| formula | space group | system | theory | remark | result |
|---|---|---|---|---|---|
| gaseous Ni(CO)3(PMe3) | - | name: tricarbonyl(trimethylphosphine)nickel | G0W0@ωB97X-D3(BJ)//ωB97X-D3(BJ) | not checked against measurements | ionisation energy of occupied level 19, counted from the highest, degenerate levels grouped 24.7 eV; ionisation energy of occupied level 20, counted from the highest, degenerate levels grouped 34.3 eV |
| Nb (2 1 1) surface | #229 | bulk cleaved between atomic layers separated by 1.35 Å, 16.2 Å slab, 1×1 in-plane cell, outermost Nb after relaxation | r2SCAN meta-GGA | r2SCAN probably overstates the clean faces' magnetism | outward displacement from the ideal bulk position -0.22 Å; in-plane displacement from the bulk position 0.21 Å; Bader charge -0.17 e; nearest-neighbor Nb-Nb distance 2.613 Å |